{"compound": "Ga2AlN3", "space_group": "P3m1", "system": "P3m1 order with 17% unlike pairs", "method": "DFT (LDA)", "mean atomic volume [Å³/atom]": 10.8}
{"compound": "Ga3Al5N8", "space_group": "P3m1", "system": "P3m1 order with 25% unlike pairs", "method": "DFT-PBEsol", "mean atomic volume [Å³/atom]": 10.8}
{"compound": "CuAu-ordered GaAs₀.₅Sb₀.₅", "method": "DFT-PBEsol", "mean atomic volume [Å³/atom]": 25.8}
{"compound": "AgPt", "space_group": "No. 194", "method": "EAM (force field)", "mean atomic volume [Å³/atom]": 15.4}
{"compound": "AlInN2", "space_group": "P-4m2", "method": "MACE-MPA-0 (machine-learned potential)", "mean atomic volume [Å³/atom]": 12.9}
{"compound": "Al₂Ni₂CoTi", "space_group": "No. 38", "system": "under 8 GPa", "method": "EAM (force field)", "mean atomic volume [Å³/atom]": 12.8}
{"compound": "ordered Sc₀.₂₅Ga₀.₅Al₀.₂₅N", "space_group": "No. 111", "method": "revPBE", "mean atomic volume [Å³/atom]": 12.4}
{"compound": "Zr4WSi5", "space_group": "R-3m", "method": "DFT-PBEsol", "mean atomic volume [Å³/atom]": 18.3}
{"compound": "NiGa2Se4", "space_group": "I-42m", "system": "+0.5% biaxial strain in the (001) plane", "method": "DFT-PBE", "mean atomic volume [Å³/atom]": 24.5}
{"compound": "Na₂HCl", "space_group": "No. 166", "method": "DFT-PBEsol", "mean atomic volume [Å³/atom]": 18.3}
{"compound": "ordered W₀.₅Mo₀.₅S₁.₅Se₀.₅", "space_group": "No. 160", "system": "biaxial ε∥ = -1.5%, (0001) plane", "method": "rev-vdW-DF2", "mean atomic volume [Å³/atom]": 18.1}
{"compound": "Cd₄PTe₂Br", "space_group": "No. 25", "system": "under uniaxial strain of +0.8% in the [100] direction", "method": "DFT-PBE", "mean atomic volume [Å³/atom]": 34.1}
{"compound": "Sn₂NiCu₂Ag₃", "space_group": "No. 25", "system": "biaxial ε∥ = -1%, (010) plane", "method": "DFT-PBEsol", "mean atomic volume [Å³/atom]": 15.7}
{"compound": "CdMg2ZnS3Se", "space_group": "Cm", "system": "+1.2% biaxial strain in the (001) plane", "method": "DFT-r2SCAN", "mean atomic volume [Å³/atom]": 23.4}
{"compound": "NiMnGd₂O₆ double perovskite", "method": "PBE+U", "mean atomic volume [Å³/atom]": 11.5}
{"compound": "Sn₃Ge₂Si", "space_group": "No. 8", "system": "under uniaxial strain of -3.6% in the [100] direction", "method": "DFT-r2SCAN", "mean atomic volume [Å³/atom]": 27.5}